Simulation summary

HSE06 on r2SCAN geometries predicts that an O atom (bonded to 1 In, 1 Ga and 1 Zn; 2.76 Å from the defect) at an O vacancy holding two H (charge 0; as two H on metals; the missing O was bonded to 1 In and 3 Zn; nearest metals Zn at 1.9 Å, In at 2.0 Å, Zn at 2.1 Å, Zn at 2.9 Å and Zn at 3.1 Å) in low-density a-InGaZnO₄ model with ρ = 4.75 g·cm⁻³ (remark: such values missed their lab check; a learned potential made the glass) has a nuclear quadrupole coupling constant C_Q of ¹⁷O of 4.94 MHz.